With HSE06, we obtain for a nearest-neighbor P(Ge)–v(Si) pair in zinc-blende SiGe (an ordered alloy, charge 0, spin 1/2, about Cs symmetry, nucleus: Si with 4 Ge at 2.40 Å, 6.08 Å from the atom with the most spin) (remark: the isotropic part lacks core polarization) a principal ²⁹Si hyperfine value (smallest in size) of -9.43 MHz, a principal ²⁹Si hyperfine value (middle in size) of -9.93 MHz and a principal ²⁹Si hyperfine value (largest in size) of -15.9 MHz.

Calculations on the reaction Mo(CO)6 → Mo(CO)5* + CO at a full inhibitor layer of HCOOH (bound by HCOOH + NH2* → CHO2* + NH3; 4.3 per nm²) on amorphous Si3N4 with 4.3 NH2 and 4.3 NH per nm² (1.16 nm² cell, gas at 10 Pa) with transition-state theory on rev-vdW-DF2//r²SCAN+rVV10 (remark: not checked against measurements; an unconfirmed saddle; its edge-sharing tetrahedra may be unusually reactive; one patch of a glass that a learned potential made; the slab has a lower form; with estimated vibrations) yield a log10 of the rate constant of the reaction from the adsorbed state in s⁻¹ (250 °C) of -0.7.

With HSE06 ΔSCF on r²SCAN+rVV10 geometries, we obtain for a Cl atom (bonded to Ta, and to Zn of the surface) of intact adsorbed TaCl5 on pristine surface of amorphous InGaZnO₄ (0.86 nm⁻² coverage) (remark: its lab check passed, but had no case like this; one small patch, and a learned potential made the glass; partly dissociated, with a bond stretched by over 18%; a bond of the surface opens) a core-level Cl 2p3/2 binding energy (from the vacuum level of the adsorbate-free surface, calibrated to one measured line) of 205.08 eV.

Calculations on the gas-phase reaction MoF6 + SiH3NHSiH3 → Mo(N(SiH3)2)F5 + HF (second reactant: a molecular model of an imide bridge; surface modeled: silicon nitride) with transition-state theory with Eckart tunneling on PW6B95-D3(BJ)//ωB97X-D3(BJ) (remark: not checked against measurements) yield a log10 of the rate constant in cm³ molecule⁻¹ s⁻¹ (100 °C, high-pressure limit) of -27.0, a log10 of the rate constant in cm³ molecule⁻¹ s⁻¹ (200 °C, high-pressure limit) of -24.6, a log10 of the rate constant in cm³ molecule⁻¹ s⁻¹ (300 °C, high-pressure limit) of -22.9 and a log10 of the rate constant in cm³ molecule⁻¹ s⁻¹ (400 °C, high-pressure limit) of -21.7.